1. low-density amorphous InGaZnO<sub>4</sub> (4.75 g/cm³), In atom (with a share of the trapped electrons; neighbours O at 2.08, 2.11, 2.14 and 2.15 Å; nearest metal In at 2.96 Å; 1.88 Å from the defect) at an O vacancy (charge 0; the missing O was bonded to 3 In; nearest metals In at 1.7 Å, In at 1.9 Å, In at 2.0 Å, Zn at 3.1 Å and Zn at 3.4 Å): r²SCAN (remark: such values missed their lab check, which had only other elements; a learned potential made the glass) nuclear quadrupole interaction constant C_Q(¹¹⁵In) 124 MHz, EFG asymmetry parameter η 0.61